Calculated properties

Task: estimate the PBEsol on HSE06 geometries result for the (Zn_Si + Zn_Si) complex in Si (charge +1, spin 1/2, about C2h symmetry, nucleus: Zn with 3 Si at 2.37 to 2.41 Å and 1 Zn at 2.77 Å, part of the defect, 2.37 Å from the atom with the most spin, mean of 2 alike) (remark: probably depends on the cell's size; sensitive to the k-mesh).
Answer: ⁶⁷Zn electric quadrupole coupling e²qQ/h 46.3 MHz and integrated spin magnetization in the atom's Voronoi volume 0.045 electrons

Task: estimate the transition-state theory on rev-vdW-DF2//r2SCAN+rVV10 (no better than guessing on published processes) result for the initial uptake of tricarbonyl(trimethylenemethane)ruthenium after the inhibitor C6H6 (100 Pa; a layer with a one-molecule gap in each cell wherever it stays) on clean Ru(0001) compared with amorphous SiO₂ with an OH density of 4.1 nm⁻² (precursor pressure at the surface 10 Pa) (remark: this method missed its lab check on sticking probabilities; first steps on ideal surfaces, not a film's selectivity; one patch of a glass that a learned potential made; the reference surface relaxed to a lower form; the slab has a lower form; this approach missed its lab check on selectivity; uptake on Ru(0001) may be too high).
Answer: orders of magnitude by which uptake on Ru(0001) is faster than on SiO₂ at 150 °C 8.7

Task: estimate the a collision-limit estimate on ωB97M(2)//PBE0-D3(BJ) result for the gas-phase reaction BMe3(NMe3) → BMe3 + NMe3 (remark: not checked against measurements).
Answer: log10(k∞,max/s⁻¹) at 200 °C 12.0

Task: estimate the ωB97M-V//ωB97X-D3(BJ) result for gaseous GeMe(OMe) (name: methoxo(methyl)germanium).
Answer: Ge 4p contribution to the orbital from which the electron is removed in vertical ionisation 36 %, Ge 4s contribution to the orbital from which the electron is removed in vertical ionisation 21 %, C 2p contribution to the orbital from which the electron is removed in vertical ionisation 20 %, O 2p contribution to the orbital from which the electron is removed in vertical ionisation 13 %, H 1s contribution to the orbital from which the electron is removed in vertical ionisation 4 % and root-mean-square orbital radius r_rms of the electron removed by vertical ionization 1.8 angstrom